disilver selenide [No. 225], -2.4% (001) biaxial strain / r2SCAN / elastic strain energy: 0.551 meV atom⁻¹ / average in-plane stress (tensile positive): -0.194 GPa
W2MoGeSi5 [No. 8], +1% (001) biaxial strain / r2SCAN / lattice parameter a: 7.949 angstrom / b-axis lattice constant: 4.613 angstrom / c lattice constant: 7.901 angstrom / ρ: 8.972 g/cm3 / average nearest-neighbor distance: 2.596 angstrom / shortest bond length from W to its first coordination sphere: 2.574 angstrom
LuNi2Si2 [No. 139], lattice fixed to that of HfNi2Si2 / PBE / density of states N(E) averaged over approximately E_F ± 0.2 eV: 0.689 states/eV per atom / direction-averaged ω_p: 5.127 eV / ω_p (basal plane): 4.474 eV / Drude plasma energy ħω_p along the c axis: 6.232 eV / direction-averaged ρλ: 8.901 10⁻¹⁶ Ω m² / in-plane ρ_0 × λ (⊥ c): 10.88 10⁻¹⁶ Ω m²
Li4Au2GaPb [No. 160] / MACE-MPA-0 (machine-learned potential) (remark: without LO-TO splitting) / highest Γ-point phonon frequency: 343 cm^-1